Relaxed structures from a DFT study of these cases:
- RuO4 adsorbed on a full inhibitor layer of 1-hexyne (bound by BuCCH → C6H9* + ½ H2; 5.6 per nm²) on bare TiN(100)
- the reaction [C6H9]* + RuO4 → [C6H9]O2RuO2* at a full inhibitor layer of 1-hexyne (bound by BuCCH → C6H9* + ½ H2; 5.6 per nm²) on bare TiN(100)
- the reaction RuO4 → RuO4* (between the inhibitors) at a full inhibitor layer of 1-hexyne (bound by BuCCH → C6H9* + ½ H2; 5.6 per nm²) on bare TiN(100)
- the reaction RuO4 → RuO3* + O* at a full inhibitor layer of 1-hexyne (bound by BuCCH → C6H9* + ½ H2; 5.6 per nm²) on bare TiN(100)
- RuO4 adsorbed on a full inhibitor layer of 1-hexyne (bound by BuCCH → C6H9* + ½ H2; 5.6 per nm²), less one molecule per cell, on bare TiN(100)
- the reaction [C6H9]* + RuO4 → [C6H9]O2RuO2* at a full inhibitor layer of 1-hexyne (bound by BuCCH → C6H9* + ½ H2; 5.6 per nm²), less one molecule per cell, on bare TiN(100)
- the reaction RuO4 → RuO3* + O* at a full inhibitor layer of 1-hexyne (bound by BuCCH → C6H9* + ½ H2; 5.6 per nm²), less one molecule per cell, on bare TiN(100)

They can include metastable forms and reference structures, such as a clean host or a free molecule. Learned potentials proposed many of the starting structures, and made any amorphous part.

A slab (C60H90N80O4RuTi80, net moment 1.6 μB), relaxed in r2SCAN+rVV10 with the first 80 atoms held:
315
Lattice="13.3585 0 0 0 13.3585 0 0 0 30" pbc="T T F"
N 0 0 6
N 6.679 0 6
Ti 4.676 0.668 6
Ti 11.355 0.668 6
N 2.672 1.336 6
N 9.351 1.336 6
Ti 0.668 2.004 6
Ti 7.347 2.004 6
N 5.343 2.672 6
N 12.023 2.672 6
Ti 3.34 3.34 6
Ti 10.019 3.34 6
N 1.336 4.008 6
N 8.015 4.008 6
Ti 6.011 4.676 6
Ti 12.691 4.676 6
N 4.008 5.343 6
N 10.687 5.343 6
Ti 2.004 6.011 6
Ti 8.683 6.011 6
N 0 6.679 6
N 6.679 6.679 6
Ti 4.676 7.347 6
Ti 11.355 7.347 6
N 2.672 8.015 6
N 9.351 8.015 6
Ti 0.668 8.683 6
Ti 7.347 8.683 6
N 5.343 9.351 6
N 12.023 9.351 6
Ti 3.34 10.019 6
Ti 10.019 10.019 6
N 1.336 10.687 6
N 8.015 10.687 6
Ti 6.011 11.355 6
Ti 12.691 11.355 6
N 4.008 12.023 6
N 10.687 12.023 6
Ti 2.004 12.691 6
Ti 8.683 12.691 6
Ti 0 0 8.112
Ti 6.679 0 8.112
N 4.676 0.668 8.112
N 11.355 0.668 8.112
Ti 2.672 1.336 8.112
Ti 9.351 1.336 8.112
N 0.668 2.004 8.112
N 7.347 2.004 8.112
Ti 5.343 2.672 8.112
Ti 12.023 2.672 8.112
N 3.34 3.34 8.112
N 10.019 3.34 8.112
Ti 1.336 4.008 8.112
Ti 8.015 4.008 8.112
N 6.011 4.676 8.112
N 12.691 4.676 8.112
Ti 4.008 5.343 8.112
Ti 10.687 5.343 8.112
N 2.004 6.011 8.112
N 8.683 6.011 8.112
Ti 0 6.679 8.112
Ti 6.679 6.679 8.112
N 4.676 7.347 8.112
N 11.355 7.347 8.112
Ti 2.672 8.015 8.112
Ti 9.351 8.015 8.112
N 0.668 8.683 8.112
N 7.347 8.683 8.112
Ti 5.343 9.351 8.112
Ti 12.023 9.351 8.112
N 3.34 10.019 8.112
N 10.019 10.019 8.112
Ti 1.336 10.687 8.112
Ti 8.015 10.687 8.112
N 6.011 11.355 8.112
N 12.691 11.355 8.112
Ti 4.008 12.023 8.112
Ti 10.687 12.023 8.112
N 2.004 12.691 8.112
N 8.683 12.691 8.112
Ti 4.682 0.666 10.219
Ti 11.352 0.669 10.225
N 2.675 1.328 10.24
N 9.35 1.335 10.245
Ti 0.674 2.013 10.212
Ti 7.35 1.991 10.217
N 5.343 2.668 10.239
N 12.025 2.664 10.237
Ti 3.314 3.326 10.23
Ti 10.015 3.326 10.206
N 8.015 4.004 10.238
Ti 12.695 4.645 10.216
Ti 6.008 4.673 10.243
N 4.005 5.344 10.249
N 10.681 5.346 10.239
Ti 8.677 6.01 10.203
N 6.678 6.683 10.241
Ti 4.668 7.371 10.231
Ti 11.329 7.403 10.181
N 9.341 8.021 10.239
Ti 7.356 8.688 10.221
N 5.35 9.358 10.243
Ti 3.339 10 10.246
Ti 10.04 10.025 10.226
Ti 12.674 11.328 10.235
Ti 6.008 11.357 10.224
N 4.004 12.019 10.248
N 10.685 12.029 10.247
Ti 2.001 12.691 10.233
Ti 8.685 12.698 10.231
N 6.68 13.354 10.237
N 1.337 4.017 10.282
Ti 2.018 6.004 10.286
N 13.347 6.681 10.257
N 2.667 8.008 10.296
Ti 0.67 8.702 10.269
N 12.023 9.36 10.251
N 1.337 10.692 10.264
N 8.023 10.692 10.254
N 13.355 13.354 10.259
Ti 5.355 2.632 12.234
Ti 10.632 5.299 12.226
Ti 6.699 6.703 12.244
Ti -0.001 0.025 12.26
N 4.693 0.667 12.3
N 11.341 0.67 12.294
Ti 9.342 1.366 12.26
N 0.693 2.006 12.292
N 7.336 1.985 12.291
N 3.348 3.328 12.334
N 10.057 3.334 12.261
N 12.642 4.665 12.288
Ti 4.143 5.275 12.316
N 8.672 5.995 12.283
Ti 13.149 6.699 12.302
N 4.714 7.346 12.312
N 11.322 7.344 12.285
N 7.364 8.693 12.297
N 9.992 10.029 12.317
Ti 8.018 10.696 12.255
N 6.015 11.362 12.309
N 12.682 11.394 12.327
Ti 4.011 12.027 12.253
N 1.997 12.694 12.312
N 8.675 12.706 12.303
Ti 1.336 3.963 12.384
Ti 7.998 4.028 12.437
N 6.061 4.658 12.384
N 2.016 6.007 12.431
Ti 2.796 8.064 12.415
N 0.681 8.682 12.353
N 3.367 10.025 12.359
Ti 6.681 0.005 12.508
Ti 2.676 1.337 12.478
Ti 12.019 2.682 12.48
Ti 9.323 8.001 12.484
Ti 5.388 9.386 12.504
Ti 1.328 10.732 12.462
Ti 10.67 12.087 12.521
Ti 11.955 9.417 12.661
C 1.521 5.668 13.794
O 0.334 6.373 14.127
O 12.235 9.247 14.341
C 8.447 3.635 14.435
C 2.779 1.123 14.526
C 12.256 2.322 14.497
O 2.599 7.623 14.473
C 9.378 7.703 14.511
C 5.577 9.207 14.545
C 3.837 5.54 14.58
Ru 0.722 8.479 14.644
C 1.469 10.58 14.571
C 10.568 12.003 14.56
C 6.715 13.198 14.556
C 2.539 6.196 14.796
H 6.324 3.403 15.03
C 4.635 4.688 14.951
C 8.892 2.948 15.353
C 12.563 1.611 15.451
C 9.867 7.213 15.526
C 2.999 0.498 15.559
C 5.452 3.711 15.625
C 5.787 8.62 15.603
C 1.923 10.088 15.632
C 10.576 11.358 15.606
C 6.851 12.618 15.63
H 4.831 2.817 15.78
H 10.04 1.375 16.086
H 0.089 13.255 16.232
H 1.072 4.146 16.305
C 2.174 5.999 16.268
O 0.206 8.172 16.301
H 2.806 3.923 16.403
H 11.162 9.574 16.414
H 3.872 12.194 16.401
C 9.323 2.119 16.455
H 10.747 5.621 16.538
H 1.267 6.564 16.469
C 12.848 0.75 16.579
H 6.752 7.092 16.619
H 7.501 10.904 16.578
C 1.988 4.565 16.741
C 10.54 6.688 16.694
H 2.994 8.672 16.664
C 3.258 13.042 16.725
H 8.456 1.545 16.802
H 6.888 4.833 16.774
H 2.979 6.468 16.847
H 11.522 7.18 16.77
C 5.963 7.832 16.804
C 2.672 9.705 16.824
H 3.598 10.289 16.848
C 10.658 10.487 16.758
C 7.009 11.848 16.846
H 11.903 0.315 16.927
C 5.959 4.289 16.97
H 5.041 7.258 16.974
H 9.648 10.187 17.068
H 2.312 12.618 17.086
H 6.018 11.56 17.219
H 10.917 3.274 17.326
H 5.232 5.015 17.347
H 1.206 1.734 17.408
H 4.978 0.679 17.517
C 9.933 2.898 17.626
H 12.434 11.322 17.638
H 8.797 12.778 17.601
C 0.204 1.446 17.741
H 6.854 2.457 17.657
H 9.313 3.776 17.84
C 3.979 0.4 17.866
H 8.824 6.306 17.946
H 13.039 2.377 17.984
C 6.178 3.23 18.037
C 9.764 6.868 18.004
H 7.303 9.039 17.976
C 11.418 11.065 17.955
C 7.792 12.542 17.965
H 3.455 1.335 18.098
H 9.489 7.922 18.12
C 6.302 8.61 18.077
H 0.955 9.334 18.064
H 7.312 0.141 18.2
H 5.226 2.735 18.24
H 5.612 9.453 18.186
C 1.938 9.799 18.165
C 1.908 4.525 18.267
H 10.944 11.999 18.28
H 13.133 4.864 18.376
H 1.776 10.849 18.432
H 10.62 1.127 18.619
H 1.889 3.486 18.602
H 0.722 6.326 18.605
H 2.826 4.962 18.683
H 0.784 12.982 18.726
C 0.692 5.256 18.825
H 12.008 9.186 18.793
C 10.042 2.025 18.868
H 2.91 8.058 18.939
H 4.578 11.956 18.876
C 0.277 0.563 18.98
H 8.39 10.752 18.981
H 9.042 1.669 19.135
H 10.845 5.355 19.069
C 11.479 10.088 19.12
C 4.085 12.905 19.122
H 7.67 4.332 19.171
C 10.576 6.407 19.205
H 6.944 6.897 19.199
H 11.523 6.957 19.227
C 7.875 11.688 19.222
H 12.621 0.276 19.277
C 6.719 3.818 19.333
C 6.238 7.726 19.314
C 2.739 9.096 19.254
H 3.731 9.556 19.333
H 5.242 7.272 19.378
H 10.463 9.768 19.383
H 6.863 11.401 19.533
H 3.08 12.64 19.47
H 11.657 3.119 19.822
H 6.019 4.546 19.752
H 5.853 0.519 19.912
H 2.01 1.487 19.908
H 0.612 5.14 19.908
C 10.667 2.724 20.065
H 6.885 3.043 20.085
H 13.175 11.003 20.107
H 9.601 12.667 20.096
C 4.846 0.249 20.238
C 0.978 1.228 20.156
C 12.158 10.684 20.344
H 0.469 2.15 20.444
H 10.05 3.564 20.395
C 8.588 12.374 20.378
H 4.341 1.172 20.535
H 8.897 6.043 20.534
C 9.844 6.589 20.526
C 6.538 8.486 20.598
H 1.076 8.639 20.562
H 7.528 8.947 20.558
C 2.061 9.107 20.614
H 9.616 7.643 20.705
H 11.613 11.559 20.707
H 8.06 13.28 20.687
H 5.809 9.285 20.76
H 10.778 2.041 20.911
H 1.002 0.572 21.029
H 1.922 10.128 20.978
H 4.939 12.978 21.125
H 12.218 9.965 21.164
H 8.658 11.717 21.247
H 10.441 6.231 21.367
H 2.652 8.567 21.357
H 6.513 7.828 21.469

A slab (C54H81N80O4RuTi80), relaxed in r2SCAN+rVV10 with the first 80 atoms held:
300
Lattice="13.3585 0 0 0 13.3585 0 0 0 27.5" pbc="T T F"
N 0 0 6
N 6.679 0 6
Ti 4.676 0.668 6
Ti 11.355 0.668 6
N 2.672 1.336 6
N 9.351 1.336 6
Ti 0.668 2.004 6
Ti 7.347 2.004 6
N 5.343 2.672 6
N 12.023 2.672 6
Ti 3.34 3.34 6
Ti 10.019 3.34 6
N 1.336 4.008 6
N 8.015 4.008 6
Ti 6.011 4.676 6
Ti 12.691 4.676 6
N 4.008 5.343 6
N 10.687 5.343 6
Ti 2.004 6.011 6
Ti 8.683 6.011 6
N 0 6.679 6
N 6.679 6.679 6
Ti 4.676 7.347 6
Ti 11.355 7.347 6
N 2.672 8.015 6
N 9.351 8.015 6
Ti 0.668 8.683 6
Ti 7.347 8.683 6
N 5.343 9.351 6
N 12.023 9.351 6
Ti 3.34 10.019 6
Ti 10.019 10.019 6
N 1.336 10.687 6
N 8.015 10.687 6
Ti 6.011 11.355 6
Ti 12.691 11.355 6
N 4.008 12.023 6
N 10.687 12.023 6
Ti 2.004 12.691 6
Ti 8.683 12.691 6
Ti 0 0 8.112
Ti 6.679 0 8.112
N 4.676 0.668 8.112
N 11.355 0.668 8.112
Ti 2.672 1.336 8.112
Ti 9.351 1.336 8.112
N 0.668 2.004 8.112
N 7.347 2.004 8.112
Ti 5.343 2.672 8.112
Ti 12.023 2.672 8.112
N 3.34 3.34 8.112
N 10.019 3.34 8.112
Ti 1.336 4.008 8.112
Ti 8.015 4.008 8.112
N 6.011 4.676 8.112
N 12.691 4.676 8.112
Ti 4.008 5.343 8.112
Ti 10.687 5.343 8.112
N 2.004 6.011 8.112
N 8.683 6.011 8.112
Ti 0 6.679 8.112
Ti 6.679 6.679 8.112
N 4.676 7.347 8.112
N 11.355 7.347 8.112
Ti 2.672 8.015 8.112
Ti 9.351 8.015 8.112
N 0.668 8.683 8.112
N 7.347 8.683 8.112
Ti 5.343 9.351 8.112
Ti 12.023 9.351 8.112
N 3.34 10.019 8.112
N 10.019 10.019 8.112
Ti 1.336 10.687 8.112
Ti 8.015 10.687 8.112
N 6.011 11.355 8.112
N 12.691 11.355 8.112
Ti 4.008 12.023 8.112
Ti 10.687 12.023 8.112
N 2.004 12.691 8.112
N 8.683 12.691 8.112
N 6.691 0.003 10.236
Ti 4.692 0.65 10.222
Ti 11.369 0.657 10.223
Ti 0.663 1.987 10.226
Ti 7.356 2.02 10.216
N 5.351 2.678 10.238
N 12.026 2.663 10.247
Ti 3.347 3.346 10.224
Ti 10.029 3.349 10.229
N 1.34 4 10.247
N 8.023 4.018 10.24
Ti 6.016 4.691 10.222
Ti 12.693 4.669 10.228
N 4.005 5.347 10.248
Ti 2.005 6.014 10.239
Ti 8.687 6.011 10.243
Ti 4.665 7.347 10.237
Ti 11.359 7.371 10.237
N 9.347 8.016 10.248
Ti 0.641 8.684 10.235
Ti 7.349 8.722 10.244
N 12.012 9.349 10.246
Ti 12.657 11.348 10.239
Ti 6.02 11.355 10.241
N 10.673 12.019 10.215
Ti 1.992 12.699 10.216
Ti 8.674 12.655 10.241
N 2.681 1.337 10.253
N 9.354 1.332 10.253
N 10.694 5.351 10.265
N 0 6.676 10.259
N 6.681 6.697 10.262
N 2.66 8.029 10.261
N 5.337 9.357 10.264
Ti 3.355 10.043 10.259
Ti 10.015 10.017 10.265
N 1.329 10.685 10.283
N 8.015 10.688 10.263
N 4.014 12.026 10.278
N 13.355 13.354 10.267
N 4.756 0.712 12.219
Ti 9.345 1.369 12.244
Ti 5.361 2.7 12.238
Ti 1.351 3.995 12.247
N 12.635 11.328 12.192
N 2.01 12.695 12.18
N 11.351 0.653 12.265
N 0.714 1.983 12.342
N 7.367 2.035 12.284
N 3.339 3.306 12.294
N 10.036 3.341 12.347
N 12.702 4.62 12.271
N 6.01 4.694 12.304
Ti 10.716 5.328 12.287
N 1.995 6.014 12.346
N 8.683 6.009 12.324
Ti 6.656 6.683 12.271
N 4.646 7.32 12.302
N 11.345 7.344 12.261
Ti 2.662 8.017 12.264
N 7.345 8.677 12.28
N 10.002 10.004 12.327
N 8.673 12.723 12.266
Ti 2.698 1.309 12.425
N 0.663 8.683 12.379
N 3.316 10.046 12.403
Ti 1.317 10.741 12.379
N 5.999 11.37 12.374
Ti 3.996 12.08 12.393
Ti 6.692 0.049 12.507
Ti 12.039 2.659 12.496
Ti 8.036 4.033 12.509
Ti 4.007 5.349 12.51
Ti 13.355 6.66 12.482
Ti 9.343 7.991 12.495
Ti 5.305 9.361 12.491
Ti 0.026 13.345 12.47
Ti 12.049 9.338 12.601
Ti 10.684 12.079 12.645
Ti 7.974 10.685 12.651
C 3.269 0.313 14.235
C 0.479 12.26 14.214
O 11.815 9.457 14.345
O 10.635 12.024 14.344
C 12.818 6.239 14.445
O 8.286 10.563 14.376
C 6.878 0.207 14.52
C 12.098 2.196 14.499
C 7.909 4.017 14.546
C 3.932 4.921 14.528
C 5.442 8.859 14.484
C 9.402 7.954 14.567
Ru 10.081 10.079 14.888
C 3.768 12.767 14.918
C 0.718 11.343 15.003
C 12.2 5.655 15.336
H 0.839 8.496 15.294
H 2.45 9.241 15.337
C 12.056 1.457 15.482
C 3.751 4.138 15.459
C 5.709 8.178 15.471
C 7.398 13.268 15.594
C 7.516 3.909 15.704
H 5.25 11.505 15.717
C 9.587 8.151 15.795
C 1.514 9.111 15.899
H 11.11 4.013 15.998
C 4.266 11.908 15.983
H 3.607 11.039 16.101
C 0.856 10.47 16.153
H 11.702 12.928 16.245
H 2.685 2.533 16.257
C 11.559 4.925 16.411
H 3.22 7.005 16.39
H 4.411 2.465 16.49
C 3.556 3.154 16.506
H 7.027 6.981 16.547
O 10.243 10.601 16.529
H 9.008 12.354 16.491
C 11.974 0.566 16.618
H 1.598 6.367 16.567
H 13.211 10.298 16.564
C 6.049 7.462 16.682
H 0.7 0.076 16.837
H 10.734 5.513 16.828
H 5.328 6.651 16.845
C 8.036 12.77 16.787
H 1.427 11.005 16.926
C 6.992 3.772 17.043
C 2.342 7.012 17.039
H 13.348 3.944 17.088
H 6.102 4.408 17.127
H 5.101 0.123 17.182
H 6.643 2.74 17.179
C 9.657 7.931 17.234
C 1.808 8.42 17.22
H 7.462 11.913 17.165
H 11.139 0.88 17.26
H 11.774 7.449 17.261
C 4.355 12.688 17.303
H 9.232 6.943 17.448
C 13.253 0.48 17.46
H 8.868 1.249 17.53
C 12.54 4.541 17.526
H 3.397 13.188 17.489
H 9.019 8.671 17.73
H 6.8 9.198 17.696
H 0.206 1.486 17.763
C 11.061 8.033 17.849
H 0.89 8.403 17.819
H 2.528 9.028 17.785
H 11.38 9.076 17.791
C 8.266 0.418 17.915
C 3.387 3.725 17.921
H 13.003 5.449 17.93
C 6.081 8.396 17.895
H 2.423 4.238 17.993
H 8.331 5.15 18.016
H 2.625 6.567 17.997
H 5.103 8.879 17.992
H 8.851 3.479 18.104
H 4.153 4.485 18.106
H 7.313 0.85 18.244
H 11.471 2.825 18.24
C 7.971 4.126 18.166
H 5.643 11.263 18.268
H 12.652 11.989 18.367
C 4.717 11.803 18.488
C 11.864 3.764 18.646
H 3.944 11.034 18.613
H 9.865 12.6 18.721
C 13.03 12.967 18.689
H 2.705 1.884 18.788
H 4.438 2.107 18.856
C 3.484 2.633 18.976
H 10.993 4.326 19.002
H 1.729 12.332 18.958
H 7.37 7.132 19.065
C 8.972 13.115 19.091
C 6.435 7.69 19.194
H 12.234 0.054 19.299
H 10.735 6.515 19.339
C 11.042 7.568 19.299
H 5.663 6.946 19.424
H 0.325 2.931 19.484
C 7.323 4.008 19.538
H 13.164 7.156 19.504
H 8.322 12.332 19.502
C 0.922 12.789 19.537
H 6.42 4.629 19.558
H 6.985 2.976 19.69
H 5.663 13.341 19.689
H 10.006 1.526 19.792
C 12.798 3.481 19.813
H 10.271 8.128 19.842
C 4.876 12.587 19.783
H 1.286 0.393 19.908
C 12.382 7.736 20
H 12.697 8.783 19.992
H 3.952 13.108 20.046
H 7.365 9.398 20.146
C 9.349 0.744 20.185
H 13.14 4.413 20.27
C 3.367 3.166 20.396
C 6.577 8.667 20.353
H 0.733 12.151 20.403
H 2.42 3.689 20.546
H 8.583 5.46 20.538
H 5.649 9.222 20.511
H 8.464 1.236 20.597
H 12.308 2.889 20.589
H 4.172 3.873 20.612
H 5.143 11.933 20.616
H 9.152 3.797 20.683
C 8.258 4.423 20.665
H 9.871 0.254 21.009
H 12.335 7.408 21.04
H 3.425 2.362 21.131
H 6.828 8.159 21.285
H 7.774 4.342 21.64

A slab (C54H81N80O4RuTi80), relaxed in r2SCAN+rVV10 with the first 80 atoms held:
300
Lattice="13.3585 0 0 0 13.3585 0 0 0 27.5" pbc="T T F"
N 0 0 6
N 6.679 0 6
Ti 4.676 0.668 6
Ti 11.355 0.668 6
N 2.672 1.336 6
N 9.351 1.336 6
Ti 0.668 2.004 6
Ti 7.347 2.004 6
N 5.343 2.672 6
N 12.023 2.672 6
Ti 3.34 3.34 6
Ti 10.019 3.34 6
N 1.336 4.008 6
N 8.015 4.008 6
Ti 6.011 4.676 6
Ti 12.691 4.676 6
N 4.008 5.343 6
N 10.687 5.343 6
Ti 2.004 6.011 6
Ti 8.683 6.011 6
N 0 6.679 6
N 6.679 6.679 6
Ti 4.676 7.347 6
Ti 11.355 7.347 6
N 2.672 8.015 6
N 9.351 8.015 6
Ti 0.668 8.683 6
Ti 7.347 8.683 6
N 5.343 9.351 6
N 12.023 9.351 6
Ti 3.34 10.019 6
Ti 10.019 10.019 6
N 1.336 10.687 6
N 8.015 10.687 6
Ti 6.011 11.355 6
Ti 12.691 11.355 6
N 4.008 12.023 6
N 10.687 12.023 6
Ti 2.004 12.691 6
Ti 8.683 12.691 6
Ti 0 0 8.112
Ti 6.679 0 8.112
N 4.676 0.668 8.112
N 11.355 0.668 8.112
Ti 2.672 1.336 8.112
Ti 9.351 1.336 8.112
N 0.668 2.004 8.112
N 7.347 2.004 8.112
Ti 5.343 2.672 8.112
Ti 12.023 2.672 8.112
N 3.34 3.34 8.112
N 10.019 3.34 8.112
Ti 1.336 4.008 8.112
Ti 8.015 4.008 8.112
N 6.011 4.676 8.112
N 12.691 4.676 8.112
Ti 4.008 5.343 8.112
Ti 10.687 5.343 8.112
N 2.004 6.011 8.112
N 8.683 6.011 8.112
Ti 0 6.679 8.112
Ti 6.679 6.679 8.112
N 4.676 7.347 8.112
N 11.355 7.347 8.112
Ti 2.672 8.015 8.112
Ti 9.351 8.015 8.112
N 0.668 8.683 8.112
N 7.347 8.683 8.112
Ti 5.343 9.351 8.112
Ti 12.023 9.351 8.112
N 3.34 10.019 8.112
N 10.019 10.019 8.112
Ti 1.336 10.687 8.112
Ti 8.015 10.687 8.112
N 6.011 11.355 8.112
N 12.691 11.355 8.112
Ti 4.008 12.023 8.112
Ti 10.687 12.023 8.112
N 2.004 12.691 8.112
N 8.683 12.691 8.112
N 6.681 0.001 10.249
N 13.357 0.002 10.246
Ti 4.684 0.668 10.234
Ti 11.352 0.674 10.232
N 2.672 1.341 10.248
Ti 0.659 2.008 10.23
Ti 7.343 2.005 10.234
N 12.021 2.675 10.246
Ti 3.336 3.333 10.233
Ti 10.018 3.341 10.232
N 8.015 4.008 10.248
Ti 6.014 4.679 10.233
Ti 12.689 4.681 10.234
N 4.009 5.34 10.249
Ti 2.013 6.013 10.233
Ti 8.681 6.011 10.231
N 0.001 6.674 10.25
Ti 4.671 7.342 10.233
Ti 11.352 7.352 10.23
N 9.35 8.015 10.245
Ti 0.658 8.65 10.228
Ti 7.342 8.687 10.231
N 12.023 9.353 10.245
Ti 3.374 10.008 10.231
Ti 10.016 10.015 10.229
Ti 6.009 11.363 10.233
Ti 12.659 11.367 10.221
N 4.006 12.024 10.248
N 10.679 12.025 10.25
Ti 2.014 12.722 10.223
Ti 8.685 12.695 10.236
N 9.348 1.34 10.252
N 5.342 2.675 10.253
N 1.334 4.01 10.253
N 10.685 5.346 10.252
N 6.679 6.682 10.253
N 2.672 8.017 10.25
N 5.349 9.35 10.253
N 1.337 10.685 10.251
N 8.014 10.691 10.251
Ti 13.353 0.002 12.249
Ti 1.335 10.683 12.231
N 4.681 0.673 12.313
N 11.344 0.663 12.307
Ti 9.347 1.343 12.257
N 0.673 2.008 12.313
N 7.337 1.998 12.317
Ti 5.339 2.679 12.26
N 3.325 3.324 12.309
N 10.029 3.345 12.314
Ti 1.333 4.013 12.259
N 6.026 4.68 12.309
N 12.677 4.661 12.308
Ti 10.685 5.348 12.257
N 2.022 6.012 12.311
N 8.674 6.006 12.312
Ti 6.678 6.688 12.26
N 4.665 7.332 12.311
N 11.371 7.351 12.299
Ti 2.677 8.015 12.26
N 7.373 8.686 12.299
Ti 12.018 9.362 12.25
N 10.01 10.017 12.315
Ti 8.014 10.691 12.254
N 6.005 11.347 12.313
N 12.708 11.355 12.308
Ti 4.005 12.03 12.254
N 1.989 12.67 12.307
N 8.687 12.697 12.328
N 0.667 8.691 12.356
N 3.338 10.026 12.368
Ti 6.672 0.016 12.546
Ti 2.66 1.34 12.508
Ti 12.018 2.687 12.529
Ti 8.01 4.025 12.53
Ti 4.006 5.35 12.527
Ti 13.351 6.7 12.508
Ti 9.347 8.03 12.516
Ti 5.345 9.365 12.527
Ti 10.678 12.034 12.511
C 2.679 0.996 14.539
C 4.125 5.009 14.541
C 0.089 6.392 14.528
C 9.517 7.794 14.533
C 5.585 9.036 14.526
C 12.092 2.445 14.563
C 8.109 3.811 14.559
C 10.885 11.843 14.551
C 6.675 13.167 14.575
H 13.196 9.347 14.989
H 2.09 8.139 15.098
H 0.69 10.894 15.141
H 2.905 9.719 15.263
C 2.778 0.291 15.542
C 4.352 4.287 15.512
C 0.402 5.728 15.515
C 9.862 7.183 15.542
C 5.847 8.323 15.495
C 11.48 11.339 15.501
C 12.281 1.805 15.596
C 8.333 3.19 15.596
C 6.839 12.53 15.615
C 0.203 10.086 15.714
C 2.417 8.908 15.812
H 6.577 6.533 16.239
H 5.177 2.544 16.282
H 1.372 4.072 16.288
H 13.141 0.13 16.432
H 10.825 5.559 16.391
H 7.325 10.696 16.407
H 3.444 11.876 16.405
H 9.157 1.507 16.472
H 3.172 8.457 16.454
C 12.351 10.684 16.455
C 4.601 3.411 16.637
C 6.108 7.451 16.619
C 1.228 9.415 16.612
C 0.775 4.919 16.653
C 10.268 6.447 16.717
C 2.913 12.792 16.701
C 12.521 0.975 16.759
C 8.595 2.399 16.779
C 7.124 11.711 16.775
H 9.138 12.462 16.917
H 3.643 3.001 16.979
H 11.816 9.89 16.986
H 1.918 12.466 17.034
H 11.57 0.533 17.088
H 13.225 4.474 17.08
H 5.148 7.146 17.053
H 0.754 8.581 17.139
H 7.642 2.025 17.175
H 9.373 6.074 17.23
H 12.039 7.57 17.184
H 12.696 11.391 17.221
H 2.502 6.023 17.328
H 7.958 8.33 17.286
H 1.571 10.112 17.385
H 6.238 11.621 17.416
H 10.33 3.46 17.493
H 6.33 4.38 17.473
H 4.657 0.358 17.554
H 0.826 2.047 17.607
C 8.323 12.201 17.602
C 1.554 5.665 17.743
C 11.122 7.259 17.696
C 6.988 8.061 17.717
C 5.334 4.074 17.809
C 3.654 0.067 17.884
C 13.213 1.665 17.939
C 9.364 3.127 17.889
H 0.994 6.553 18.049
H 10.581 8.172 17.971
H 9.11 10.255 18.015
H 4.807 4.99 18.095
H 6.531 8.987 18.079
H 8.046 13.114 18.139
H 3.142 0.989 18.181
H 8.815 4.03 18.177
H 12.624 2.533 18.252
H 7.606 6.159 18.5
H 2.36 3.888 18.643
C 8.806 11.142 18.583
H 5.943 2.219 18.716
H 12.074 5.601 18.679
H 4.192 11.531 18.722
H 10.148 1.356 18.818
H 10.808 11.941 18.804
H 0.595 13.19 18.779
C 7.173 7.093 18.878
O 3.781 8.465 18.854
C 5.442 3.149 19.014
C 1.801 4.779 18.956
C 11.467 6.472 18.953
C 0.04 0.716 19.116
C 9.575 2.244 19.11
C 3.74 12.469 19.063
H 7.977 10.826 19.226
H 4.435 2.854 19.33
H 0.84 4.409 19.333
H 6.19 6.817 19.278
H 12.419 0.351 19.445
H 10.546 6.072 19.393
C 9.969 11.629 19.434
H 2.73 12.21 19.402
H 8.604 1.874 19.461
H 13.11 7.758 19.564
H 9.023 7.946 19.626
H 3.507 5.882 19.721
H 11.248 3.366 19.92
H 7.193 4.07 19.906
H 5.577 13.225 19.928
H 1.749 1.734 19.983
C 12.201 7.318 19.983
C 8.038 7.651 19.998
H 9.679 12.487 20.046
C 2.548 5.495 20.07
H 10.331 10.849 20.107
C 10.283 2.97 20.246
C 6.178 3.78 20.188
O 5.639 10.001 20.244
C 4.544 13.027 20.227
C 0.769 1.357 20.288
H 11.57 8.141 20.33
H 1.974 6.35 20.438
H 7.576 8.533 20.444
Ru 4.264 9.003 20.402
H 5.666 4.679 20.538
H 4.115 0.607 20.587
H 9.687 3.814 20.601
H 0.203 2.203 20.686
H 8.185 6.913 20.79
H 2.742 4.835 20.917
H 12.489 6.731 20.857
H 6.25 3.087 21.029
H 0.924 0.644 21.099
H 10.462 2.308 21.095
O 3.002 9.891 21.115
H 4.569 12.324 21.059
O 4.652 7.655 21.361
